Calculated properties

Cu5Ni (space group P-6m2, No. 187) by DFT (r2SCAN) → formation energy 0.03 eV/atom
ordered Zr0.5Ti0.25Hf0.25N (space group I4/mmm, No. 139) by hybrid DFT (HSE06) (remark: doubtful: it includes the strain energy of another functional's geometry) → formation energy -1.78 eV/atom
BaCuZn2 (space group R-3m) by DFT (LDA) → formation energy -0.14 eV/atom
Y2C electride (space group R-3m) by DFT (LDA) → formation energy -0.33 eV/atom
Zn3CaS2Se2 (space group R3m, No. 160) by DFT (r2SCAN) → formation energy -1.11 eV/atom
RuCs2ClBr5 (space group I4mm, No. 107) by hybrid DFT (HSE06) → formation energy -1.26 eV/atom
RhRuMnGe (space group F-43m, No. 216) by DFT (r2SCAN) → formation energy -0.45 eV/atom
Cu2B2S3Se (space group C2) by DFT (PBEsol) → formation energy -0.35 eV/atom